Computed values

1. Ca4SnTe5 (C2/m, No. 12): r²SCAN+rVV10 shear modulus of elasticity 26 GPa, tensile modulus 66 GPa
2. Li3Hf3Ta2Co5Ge5 (C2, No. 5): r²SCAN+rVV10 shear modulus of elasticity 103 GPa, tensile modulus 256 GPa
3. Be2Ge3O8 (P2_1/c, No. 14): r2SCAN meta-GGA shear modulus of elasticity 129 GPa, tensile modulus 320 GPa
4. Fe8Co3Ni (P-3m1, No. 164): r2SCAN meta-GGA shear modulus of elasticity 96 GPa, tensile modulus 247 GPa
5. InSiPS (Pmn2_1, No. 31): r²SCAN+rVV10 shear modulus of elasticity 32 GPa, tensile modulus 77 GPa
6. Zr2V2C3 (C2/m, No. 12): r2SCAN meta-GGA shear modulus of elasticity 135 GPa, tensile modulus 332 GPa
7. TiOS (P2_13, No. 198): r²SCAN+U shear modulus of elasticity 66 GPa, tensile modulus 173 GPa
8. WO2 (P63/mmc): r²SCAN+U shear modulus of elasticity 54 GPa, tensile modulus 136 GPa